The etch step (*Si)2SiF2 + HF(g) → (*Si)SiF3 + *SiH (HF breaking the Si-Si back bond; once the site has reacted with 1 HF) on Si0.5Ge0.5(100)(2×1) with two H per dimer (one on each atom) (central Si, starting bonds to F/F/Si/Si = 1.60/1.61/2.34/2.35 Å, dissociation of the 2.35 Å bond, 1.22 nm² per cell) was studied in HSE06-D3(BJ)//r2SCAN+rVV10 with a ωB97M-V cluster correction (remark: not checked against measurements; one random arrangement of the alloy), where its binding energy of the reactant to the surface (negative if bound) equals -0.27 eV and its reaction energy from separated reactants to product equals -1.31 eV.
an isolated neutral Ne–As atom pair (for the lowest-energy unrestricted determinant found) was studied in scalar-relativistic r2SCAN, where its number of spin-up minus spin-down electrons with the atoms 1 Å apart equals 1, its number of spin-up minus spin-down electrons with the atoms 1.1 Å apart equals 1, its number of spin-up minus spin-down electrons with the atoms 1.2 Å apart equals 1, its number of spin-up minus spin-down electrons with the atoms 1.3 Å apart equals 1, its number of spin-up minus spin-down electrons with the atoms 1.4 Å apart equals 1 and its number of spin-up minus spin-down electrons with the atoms 1.5 Å apart equals 1.
octafluorocyclobutane adsorbed on bare amorphous InGaZnO4 (coverage 0.86 per nm², intact) was studied in r2SCAN+rVV10 (remark: one small patch, and a learned potential made the glass), where its surface deformation energy equals 0.01 eV, its adsorbate strain energy (distortion/interaction analysis) equals 0.04 eV, its interaction energy between the deformed adsorbate and the deformed surface equals -0.95 eV and its non-local van der Waals contribution to the adsorption energy equals -0.48 eV.
Within a collision-limit estimate on CCSD(T)//PBE0-D3(BJ) with Lindemann falloff, the gas-phase reaction cyclo[CH(SiCl3)CHCHCHCH] → Cp + SiCl3 (remark: not checked against measurements) is found to have a log₁₀ k_ub (s⁻¹), upper bound at T = 300 °C and p(N2) = 100 Pa of -9.3.
Within vdW-DF2, MeSH adsorbed on bare TiN(100) (molecularly adsorbed at 0.86 per nm²) (remark: the same calculation in r2SCAN+rVV10 missed its lab check) is found to have an adsorption energy E_ads (negative = exothermic) of -0.60 eV.
A Fe-on-Al substitution in alpha-Al2O3 (charge -2, spin 3/2, about C3 symmetry, nucleus: Fe with 6 O at 2.02 to 2.29 Å, part of the defect and with the most spin) was studied in HSE06 (remark: transition-metal guests' couplings missed their lab check; the orbital term is left out, and may be large), where its ⁵⁷Fe Fermi contact coupling equals -18.3 MHz and its axial component T of the ⁵⁷Fe hyperfine tensor (A∥ = a_iso + 2T) equals 1.99 MHz.
Within r2SCAN+rVV10, α-PbO2-type TiO2 with 1 Zn and 2 Sb both substituting for Ti per 8 formula units (energetically preferred among sampled configurations, mechanically free, C2 structure) (remark: not checked against measurements; the α-PbO2-type cell's phonons weren't tested) is found to have a shortest cell length of 4.576 Å, a length of the second-longest cell vector of 4.965 Å, a maximum cell edge length, max(a, b, c) of 5.569 Å, a formula-unit volume of 31.63 Å^3 and a max. displacement from ideal site of 0.15 Å.
an O vacancy with added 2 H near the interface of amorphous Al2O3 on bixbyite In2O3(001) (7.3 Å into the bixbyite In2O3 from interface 1) was studied in TASK (remark: one site in one model; shallow levels aren't counted; the passivant doesn't stay bonded at the defect), where its most stable charge state for E_F at the bixbyite In2O3 VBM equals 4 e and its net charge of the most stable defect state when E_F coincides with E_C of bixbyite In2O3 equals 2 e.
Within optB88-vdW on rev-vdW-DF2 geometries, an ordered monolayer of the thiol C12H23F3S (R-SH → RS* + ½ H2, R = 12,12,12-trifluorododecyl) on bare Cu(100) substrate (4.51 molecules/nm², 2 per cell) (remark: not checked against measurements; without the metal adatoms that real thiolates bind) is found to have a monolayer formation energy per molecule from the uncoated substrate and the vapor (negative values favorable) of -2.80 eV.
Within optB88-vdW//rev-vdW-DF2, adsorbed Al(N(CH3)2)(CH3)2 on the mixed Al–Sc-terminated (111) facet of Al3Sc (remark: the same calculation in rev-vdW-DF2 missed its lab check) is found to have an E_ads (negative if bound) of -1.71 eV and an energy of formation from Al(s), CH4(g), NH3(g) and H2(g) of 0.90 eV.
Within r²SCAN, an O atom (bonded to 1 Ga and 2 Zn; 3.63 Å from the defect) at an O vacancy holding two H (charge 0; as two H on metals; the missing O was bonded to 1 Ga and 3 Zn; nearest metals Zn at 1.6 Å, Ga at 1.9 Å, Zn at 1.9 Å, Zn at 3.0 Å and Zn at 3.2 Å) in amorphous ternary oxide containing gallium and zinc in a mole ratio of 1 to 2 (remark: such values missed their lab check; a learned potential made the glass) is found to have a ¹⁷O QCC (C_Q) of 3.74 MHz and an asymmetry η_Q of the quadrupole coupling tensor of 0.51.
Within r2SCAN + defect scattering theory, off-center N on Re's site in Re2Al in I4/mmm (remark: not checked against measurements) is found to have an orientationally averaged specific residual resistivity (dilute limit) of 34.7 μΩ cm per at.%, a dilute-limit defect resistivity per at.% for current along a of 28.6 μΩ cm per at.% and a Δρ_0,c per at.% in the dilute limit of 46.8 μΩ cm per at.%.
Within r2SCAN+rVV10, monoclinic (P21/c) Hf0.5Zr0.5O2 with Al on 12.5% of the cation sites and compensating vacancies on 3.12% of the O sites (stress-free, one quasi-random Hf14Zr14Al4O62 cell) is found to have a mean strain-clamped static permittivity, electronic plus ionic of 18.3, a lowest principal static κ at fixed strain of 15.7, an ε_2^S (static, ε_1^S ≤ ε_2^S ≤ ε_3^S, principal values) of 19.1 and a largest principal static relative permittivity ε^S of 20.1.
Interstitial P in rutile TiO2 in P42/mnm was studied in r2SCAN with HSE06 band edges (remark: a lower state may be missing; a further charge may be stable), where its maximum stable charge state equals 5 e and its q_min (lowest stable charge state) equals 3 e.
C substituting for Si at the coincidence interface of Si-terminated NiSi2(111) with Ti-terminated TiN(111) (one solute atom per 0.88 nm², matched at 7:12 surface cells, rotated by 10.9°, TiN strained by -2.8% and -2.8%) was studied in r²SCAN (remark: not checked against measurements; an idealized interface, with no sites tried inside the TiN; the conductor would break within itself first), where its ΔE_seg (substitutional site in bulk NiSi2 → TiN fracture surface, < 0 if bound) equals -2.74 eV.
zincblende Al0.67Sc0.33N with 16.7% Lu cation substitution (zero stress, one Al24Sc16Lu8N48 special quasirandom structure (SQS)) was studied in r²SCAN (remark: not checked against measurements), where its a-axis lattice constant equals 4.659 Å.